Computed values

Compound	Symmetry	Case	Theory	Remark	Donor level (1+/0) above E_v [eV]	Donor level (1+/0) below E_c [eV]
Ag2GaAlO4	P-3m1	Sr on Ag's site	HSE06 hybrid DFT	-	2.37	0.06
monoclinic palladium selenite (PdSeO3)	C2/m	interstitial hydrogen atom (H_{i})	HSE06 hybrid DFT	further charges may be stable	1.61	0.58